First-principles data

[RPBE on rescaled r2SCAN geometries] hexagonal titanium in #194, free-standing wire, 0.79 nm across and running along [0001],, periodic cell of 13 atoms, current parallel to the wire, at 300 K (remark: not checked against measurements; partly reconstructed from the ideal cut; a lower magnetic state may have been missed): ballistic conductance at E − EF = -0.2 eV = 3.78 G₀, ballistic conductance at E − EF = -0.1 eV = 2.88 G₀, ballistic conductance at E − EF = +0.1 eV = 3.69 G₀, ballistic conductance at E − EF = +0.2 eV = 2.94 G₀